LC-ωPBE run on dangling bond on an As atom bonded to three Ga, near the HfO₂–GaAs(110) interface, 1.2 Å into the GaAs from interface 2, the lower (110) face of GaAs against HfO2, total charge 0, reaction: As• + H2O → As-OH + H (remark: one path at one site in one model; the released atom ends up bonded, not free; an end point may not be fully relaxed; more than one step, with one saddle converged; no saddle lies above both ends; not checked against measurements) finished: saddle-point energy relative to the neutral dangling bond and H₂O at infinite separation = 1.90 eV